DFT results

| Crystal | Symmetry | Theory | Remark | me* [m₀] |
|---|---|---|---|---|
| BiRhBr6 | C2 | rVV10 | - | 1.16 |
| Br4K2Pb | C2/m | optPBE-vdW | doubtful: it relaxed to a cell whose proportions differ from the given one's by over 8% | 0.63 |
| AlGa3SiO8 | Cm | DFT-PBEsol | - | 0.33 |
| Br6LuRb3 | R-3 | LAK | - | 0.41 |
| BaFMgN | P4/nmm | GLLB-SC | - | 0.39 |
| NaCaMgInBr6 | R3 | DFT-PBEsol | - | 0.72 |
| AlGa3N6Sc2 | Cmmm | EV93 | - | 0.27 |
| KLi4CuO2Se | P4/mmm | PBEsol+U | - | 0.72 |
| Cd2MgO6Zn3 | P1 | DFT (LDA) | - | 0.13 |
| Ba3RaPd2O6 | C2 | DFT-r2SCAN | doubtful: the gap is so narrow that the bands may be inverted | 0.46 |
| Mg4InGaBi2N8 | Pm | DFT-r2SCAN | - | 0.12 |
| Al3InO4Cl4 | Fmm2 | HLE17 | - | 0.62 |
| CaZn3Te4 | P-4m2 | DFT (LDA) | - | 0.12 |
| NaSbSSe | R3m | LMBJ | - | 0.28 |
| BaGa2Te4 | P4/nbm | DFT-PBEsol | doubtful: the gap is so narrow that the bands may be inverted | 0.20 |
| Ag2PbGeCl6 | R3 | DFT-r2SCAN | - | 0.94 |
| BaS3Si | C2/m | DFT-HSE06 | - | 0.70 |
| Ba3HfO9Sn2 | P-3m1 | DFT-r2SCAN | - | 0.31 |
| Al3As3InSb | Pm | HISS | - | 0.13 |
| Al2LuO6Sc | R3 | DFT-PBEsol | doubtful | 3.72 |
| In6AlSb7 | I-4m2 | DFT-r2SCAN | doubtful: the gap is so narrow that the bands may be inverted | 0.02 |
| RbNaCdO2 | C2/m | r²SCAN+D3(BJ) | - | 0.32 |
| BeSeTeZn | P3m1 | DFT (LDA) | - | 0.15 |
| Ga4AlAs5 | I-4 | mBJ | - | 0.10 |